Computed values

Calculations on Al2Au3CuZr2 (#156) with r2SCAN (remark: metallic, and in good metals electrons carry most of the heat) yield a K/μ of 2.53, a longitudinal sound velocity vL of 4.62 km/s, a transverse acoustic velocity of 2.35 km/s, a Debye velocity of 2.64 km/s, a characteristic Debye temperature Θ of 301 K and a κ_min of 0.76 W/m·K.

With r2SCAN+rVV10, we obtain for La2AuTe (Cmcm) (remark: metallic, and in good metals electrons carry most of the heat) a K/μ of 2.84, a longitudinal sound velocity vL of 3.41 km/s, a transverse acoustic velocity of 1.67 km/s, a Debye velocity of 1.88 km/s, a characteristic Debye temperature Θ of 178 K and a κ_min of 0.38 W/m·K.